First-principles data

Task: estimate the r²SCAN with a full core hole result for an O atom (of a hydroxyl; neighbours Ga at 2.09 Å (which has 5 O), Ga at 2.10 Å (5 O), Zn at 2.15 Å (4 O); H at 0.968 Å; 0.97 Å from the defect) at interstitial H (charge +1; as a hydroxyl; nearest metals Ga at 2.4 Å, Ga at 2.5 Å, Ga at 2.5 Å, Ga at 2.6 Å and Zn at 2.8 Å) in low-density a-InGaZnO4 (ρ = 5.24 g/cm³) (broadening width 1 eV, energies corrected to reproduce the experimental peak in ZnO) (remark: such values missed their lab check; a learned potential made the glass).
Answer: onset of the O K-edge absorption (where the cross-section reaches 0.25 Mb) 533.77 eV, centroid of the O K-edge absorption (over 528 to 548 eV) 539.55 eV, peak energy of the O K-edge absorption (1st of 3 peaks) 535.9 eV, peak energy of the O K-edge absorption (2nd of 3 peaks) 539.0 eV and peak energy of the O K-edge absorption (3rd of 3 peaks) 542.4 eV

Task: estimate the ωB97M-V//r²SCAN+rVV10 result for the reaction Ga* + Cl* + Hacac(g) → Ga(acac)* + HCl(g) at a top Ga atom (originally bonded to 3 N and 2 Cl) on GaN(0001), with three Cl for every four top Ga atoms (A = 1.05 nm² per surface cell) (remark: not checked against measurements; the polar slab has an unscreened field).
Answer: reaction energy of the ligand's uptake -0.36 eV

Task: estimate the CCSD(T)//ωB97X-D3(BJ) result for gas-phase negative ion formation via e⁻ + TeHCl → TeH⁻ + Cl (remark: not checked against measurements).
Answer: thermochemical threshold energy at 0 K 0.44 eV

Task: estimate the r²SCAN+rVV10 result for the band of the bend of OH bonded to Ge (mixed with the rock of CH3 bonded to N; one mode per cell) at the reacting site after the step O-H* + Hf(NMe2)4 → O-Hf(NMe2)3* + HNMe2 on Ge(100)-(2×1), with one OH and one H on each dimer, and every OH on the same side of the row (1.3 nm² cell) (remark: the product may have lower forms).
Answer: share of the named motion in the band 61 %